{"formula": "Ga5Al3P6As2", "sg": "Cm, No. 8", "case": "Pb_Al (next to 3 As and 1 P), 1 in 6", "xc": "DFT (r2SCAN)", "energy of substitution [eV]": 2.6}
{"formula": "CsBaIrH6(110) slab", "sg": "F-43m, No. 216", "case": "5.8 Å film", "xc": "hybrid DFT (HSE06)", "computed lowest direct band-gap energy E_dir [eV]": 3.747}
{"formula": "CsLi2Sb(100) slab", "sg": "Pmmn, No. 59", "case": "19.1 Å film", "xc": "DFT (PBEsol)", "ionisation energy [eV]": 3.5}
{"formula": "VCr(010) slab", "sg": "Cmmm, No. 65", "case": "6.2 Å film", "xc": "r2SCAN+rVV10", "work function Φ [eV]": 5.1}
{"formula": "WCo(10-10) slab", "sg": "P6_3/mmc, No. 194", "case": "4.1 Å film", "xc": "DFT (r2SCAN)", "average nearest-neighbor distance [angstrom]": 2.388, "extent of the slab's atomic coordinates along the surface normal [angstrom]": 2.754, "minimum atomic pair distance r_min [angstrom]": 2.257}
{"formula": "HfRh6Al5", "sg": "Cmmm, No. 65", "xc": "SOGGA", "density of states within about 0.4 eV of the Fermi energy [states/eV per atom]": 0.412}
{"formula": "lead diselenide (PbSe2)", "sg": "I4/mcm, No. 140", "case": "(100)-oriented surface, 12.8 Å film", "xc": "DFT (r2SCAN)", "conduction band minimum below the vacuum level [eV]": 4.6}
{"formula": "Pb6SnSe4Te3", "sg": "Cm", "case": "Sb substituting for Pb (site 3 of 6), 1 in 18", "xc": "DFT-LDA", "computed gap between the highest occupied and lowest unoccupied levels [eV]": 0.000}
{"formula": "CeTiGe(100) slab", "sg": "I4/mmm, No. 139", "case": "6.0 Å film", "xc": "DFT (PBEsol)", "density of states within about 0.2 eV of the Fermi energy [states/eV per atom]": 2.811, "spin polarization near E_F [%]": 51.39, "largest on-site spin moment [μB]": 0.954}
{"formula": "Y3CuAl3", "sg": "P-1, No. 2", "case": "Si_Al (next to 2 Al), 1 in 12", "xc": "DFT (r2SCAN)", "density of states within about 0.4 eV of the Fermi energy [states/eV per atom]": 0.705}
{"formula": "RuRhCo", "sg": "P3m1, No. 156", "case": "Pd_Rh, 1 in 9", "xc": "BEEF-vdW", "remark": "doubtful", "net spin magnetisation per cell [μB]": 14.8}
{"formula": "Cd2ZnWO6", "sg": "P2_1/c, No. 14", "xc": "DFT (PBEsol)", "polycrystalline transverse sound velocity [km s⁻¹]": 2.560, "Debye temperature from elastic constants [K]": 381.0}
{"formula": "Sc5ZrIn4(110) slab", "sg": "P4/mmm, No. 123", "case": "9.3 Å film", "xc": "hybrid DFT (HSE06)", "remark": "doubtful: the cells may differ in a second way, such as a distortion that only some of them made, so their differences needn't come from the stated change", "density of states within about 0.2 eV of the Fermi energy [states/eV per atom]": 0.522}
{"formula": "Sr2Y2Au2SeS5", "sg": "Pm, No. 6", "xc": "PET-OMAD-S (machine-learned potential)", "polycrystalline transverse sound velocity [km s⁻¹]": 2.206, "Debye temperature from elastic constants [K]": 256.3}
{"formula": "HCoOCl(11-20) slab", "sg": "P6_3mc, No. 186", "case": "6.6 Å film", "xc": "DFT (r2SCAN)", "largest on-site spin moment [μB]": 2.578}
{"formula": "Cs5CuBi2", "sg": "R-3m, No. 166", "xc": "hybrid DFT (HSE06)", "computed lowest direct band-gap energy E_dir [eV]": 1.346}
{"formula": "BaSn2Ge2", "sg": "I4/mmm", "case": "(100) surface, 7.4 Å film", "xc": "hybrid DFT (HSE06)", "computed electronic band gap [eV]": 0.0}
{"formula": "SnPtTa4S12", "sg": "P-1, No. 2", "xc": "rev-vdW-DF2", "E_f [eV atom⁻¹]": -0.9}
{"formula": "W3Ni2N", "sg": "P4_132, No. 213", "case": "V_Ni^{0}, 24-atom cell, from the pure elements", "xc": "MACE-MPA-0 (machine-learned potential)", "ΔE_f [eV]": 2.7}
{"formula": "CaScNi2Al4", "sg": "Amm2, No. 38", "case": "Y_Ca, 1 in 4", "xc": "DFT (r2SCAN)", "unit cell dimension a [angstrom]": 6.858, "b [angstrom]": 4.017, "c lattice constant [angstrom]": 9.805, "mean distance between the dopant and its 13 nearest neighbours [angstrom]": 3.075, "volume change per atom [%]": -0.314}
{"formula": "KLiS(100) slab", "sg": "P4/nmm, No. 129", "case": "17.1 Å film", "xc": "DFT-LDA", "computed lowest direct band-gap energy E_dir [eV]": 2.327}
{"formula": "Co4Zn(110) slab", "sg": "I4/m, No. 87", "case": "11.8 Å film", "xc": "DFT (PBEsol)", "specific surface energy [J/m²]": 2.9}
{"formula": "Sc6NiGa2", "sg": "P-62m", "case": "neutral Sc vacancy (14-fold site), 27-atom cell, from the pure elements", "xc": "DFT (PBEsol)", "ΔE_f [eV]": 1.9}
{"formula": "SnGeS2Se2", "sg": "P21/m", "case": "Si substituting for Sn, 1 in 4", "xc": "DD-r2SCANH", "computed width of the largest electronic gap close to E_F [eV]": 0.882, "computed gap between the highest occupied and lowest unoccupied levels [eV]": 0.882}